| Crystal | Space group | Case | Functional | Result |
|---|---|---|---|---|
| trigonal Sn2GeSe3 | P3m1 | +1.6% biaxial strain in the (11-20) plane, other dimensions held | MACE-MPA-0 (machine-learned potential) | lowest ω_opt(Γ) (< 0 if imaginary) 31.64 cm^-1 |
| CaZrO3 | R-3 | - | r2SCAN | calculated band-gap energy 5.39 eV |
| orthorhombic Ta3W2Mo | Cmmm | - | PET-OMat-S (machine-learned potential) | formation energy from the elements -0.14 eV atom⁻¹ |
| tetragonal TiMo2 | P4/nmm | - | r2SCAN | atomic volume 16.0 Å^3/atom |
| tetragonal Nb5Ni | P4/mmm | - | SevenNet-l3i5 (machine-learned potential) | formation energy from the elements -0.03 eV atom⁻¹ |
| hexagonal ZrSi2 | P6/mmm | - | r2SCAN | density of states N(E) averaged over approximately E_F ± 0.2 eV 0.479 states/eV per atom; average electron speed at the Fermi level 7.922 10⁵ m/s; free-carrier plasma energy averaged over all directions 7.247 eV; Drude ħω_p (ab-plane component) 7.216 eV; ω_p ∥ c 7.309 eV; direction-averaged ρλ 8.193 10⁻¹⁶ Ω m² |
| monoclinic In5Al2GaN8 | Cm | - | r2SCAN | mean Al–neighbor distance (4 nearest neighbors) 1.936 Å; mean Ga–neighbor distance (4 nearest neighbors) 1.979 Å |
| CsPbBr3 | R-3c | - | ωB97X | calculated band-gap energy 6.66 eV |